Task: estimate the PBEsol result for a neutral H interstitial in CaB2SnO6 [R-3] (40-atom cell, from the pure elements).
Answer: formation enthalpy 1.69 eV

Task: estimate the r2SCAN+SOC result for a neutral Nb vacancy in Ti4NbN4 [I4/m] (36-atom cell, from the pure elements) (remark: doubtful: it includes the strain energy of another functional's geometry).
Answer: formation enthalpy 1.79 eV

Q: What does r2SCAN+SOC give for the neutral Va_Sb defect (site 2 of 2) in Y5ZrSb6 [C2/m] (36-atom cell, from the pure elements) (remark: doubtful: it includes the strain energy of another functional's geometry)?
A: The formation enthalpy is 3.65 eV.

Q: What does r2SCAN give for the neutral O_i defect in CaY2In9 [P4/mmm] (24-atom cell, from the pure elements)?
A: The formation enthalpy is -2.69 eV.

Q: What does HSE06 give for the neutral Va_Sc defect (site 2 of 2) in Sc6Se5S [C2/m] (36-atom cell, from the pure elements) (remark: doubtful: it includes the strain energy of another functional's geometry)?
A: The formation enthalpy is 1.15 eV.

Task: estimate the MACE-MPA-0 (machine-learned potential) result for a neutral La vacancy in LaAl2Si2 [I4/mmm] (45-atom cell, from the pure elements).
Answer: formation enthalpy 2.40 eV

Task: estimate the HSE06 result for the neutral H_i defect in Ni6AuCu2Sn3 [I4/mmm] (24-atom cell, from the pure elements) (remark: doubtful: it includes the strain energy of another functional's geometry).
Answer: formation enthalpy 0.49 eV

Q: What does PET-OMat-S (machine-learned potential) give for the neutral Va_F defect (site 2 of 4) in GaF3 [Cmcm] (24-atom cell, Ga-rich)?
A: The formation enthalpy is 1.77 eV.

Q: What does PET-MAD-S 1.6 (machine-learned potential) give for a neutral Ba vacancy (14-fold site) in Ba6PdN [C2/m] (32-atom cell, from the pure elements)?
A: The formation enthalpy is 1.00 eV.

Task: estimate the r2SCAN+rVV10 result for the neutral Sn_Mg defect (10-fold site) in Sr2Mg6Sn3 [P31m] (33-atom cell, from the pure elements).
Answer: formation enthalpy -0.45 eV

Task: estimate the AM05 result for a neutral Ir interstitial in Ir2HgO6 [P-31m] (27-atom cell, from the pure elements) (remark: doubtful: it includes the strain energy of another functional's geometry).
Answer: formation enthalpy 0.76 eV

Task: estimate the r2SCAN result for the neutral Rh_i defect in half-Heusler HfRhAs [F-43m] (24-atom cell, from the pure elements).
Answer: formation enthalpy 2.07 eV

Q: What does HSE06 give for the neutral Va_Pt defect in SrScPt2In [I-4m2] (25-atom cell, from the pure elements) (remark: doubtful: it includes the strain energy of another functional's geometry)?
A: The formation enthalpy is 2.70 eV.

Task: estimate the HSE06 result for a neutral O vacancy (next to 1 Al and 1 V) in AlVO4 [Pnc2] (24-atom cell, from the pure elements).
Answer: formation enthalpy 3.14 eV

Task: estimate the HSE06 result for the neutral Va_Ba defect (site 1 of 2) in Ba3ScHf2O9 [P-3m1] (30-atom cell, from the pure elements) (remark: doubtful: it includes the strain energy of another functional's geometry).
Answer: formation enthalpy 10.90 eV

Task: estimate the r2SCAN result for the neutral Ca_Au defect in CaAu2In [Fm-3m] (32-atom cell, from the pure elements) (remark: doubtful).
Answer: formation enthalpy 0.35 eV

Task: estimate the HSE06 result for the neutral Va_Mg defect in MgRhPdGa [F-43m] (32-atom cell, from the pure elements) (remark: doubtful: it includes the strain energy of another functional's geometry).
Answer: formation enthalpy 1.65 eV

Task: estimate the optB88-vdW result for the neutral Va_Se defect (site 3 of 4) in ordered Ga0.75Al0.25Se [P63mc] (48-atom cell, from the pure elements) (remark: doubtful: it includes the strain energy of another functional's geometry).
Answer: formation enthalpy 2.55 eV

Q: What does r2SCAN give for the neutral Va_Ca defect in CaIn6Sn [P4/mmm] (32-atom cell, from the pure elements)?
A: The formation enthalpy is 1.82 eV.

Task: estimate the LDA result for the neutral Va_Ni defect (12-fold site) in YNi3Zn2 [Cmmm] (36-atom cell, from the pure elements) (remark: doubtful: it includes the strain energy of another functional's geometry).
Answer: formation enthalpy 1.80 eV

Task: estimate the SevenNet-l3i5 (machine-learned potential) result for the neutral Cu_i defect in CaLaCuTe3 [Cmcm] (36-atom cell, from the pure elements).
Answer: formation enthalpy 0.58 eV

Task: estimate the HSE06 result for a neutral W vacancy in TaWMoP3 [R3] (24-atom cell, from the pure elements) (remark: doubtful: it includes the strain energy of another functional's geometry).
Answer: formation enthalpy 1.69 eV

Q: What does r2SCAN give for the neutral Va_S defect (site 5 of 5) in ordered ZnS0.625Se0.125Te0.25 [P3m1] (64-atom cell, from the pure elements)?
A: The formation enthalpy is 4.06 eV.

Task: estimate the SevenNet-l3i5 (machine-learned potential) result for the neutral Au_Pd defect (site 5 of 5) in Pd12Au3Sb [P4/mmm] (32-atom cell, from the pure elements).
Answer: formation enthalpy 0.05 eV

Q: What does PBEsol give for the neutral Nb_i defect in Nb3Ni5Sb5 [C2] (26-atom cell, from the pure elements)?
A: The formation enthalpy is 0.88 eV.

Task: estimate the MACE-MPA-0 (machine-learned potential) result for the neutral Va_Ga defect in BaGa [I4/mmm] (64-atom cell, Ba-rich).
Answer: formation enthalpy 0.52 eV

Q: What does PBEsol give for a neutral Po vacancy in FrYPo2 [P63/mmc] (32-atom cell, from the pure elements)?
A: The formation enthalpy is 3.33 eV.

Task: estimate the PBEsol result for the neutral Va_Hf defect (14-fold site) in Hf6MnAs2 [P31m] (27-atom cell, from the pure elements).
Answer: formation enthalpy 2.43 eV

Task: estimate the PBEsol result for a neutral V interstitial in TlMnVBr6 [P312] (27-atom cell, from the pure elements).
Answer: formation enthalpy 1.22 eV

Task: estimate the HSE06 result for the neutral Co_Ir defect in Fe4IrCoSi2 [P-4m2] (32-atom cell, from the pure elements) (remark: doubtful: it includes the strain energy of another functional's geometry).
Answer: formation enthalpy 0.69 eV

Task: estimate the PBEsol result for the neutral Va_Pd defect (site 5 of 5) in MgVPd14 [P4/mmm] (32-atom cell, from the pure elements).
Answer: formation enthalpy 1.58 eV

Q: What does r2SCAN+SOC give for the neutral Va_Al defect in Y3AuAl3Si2 [P31m] (54-atom cell, from the pure elements) (remark: doubtful: it includes the strain energy of another functional's geometry)?
A: The formation enthalpy is 0.70 eV.